## SmAuGa3 in I-4m2
DFT-r2SCAN results
magnetic moment per atom: 1.15 μB per atom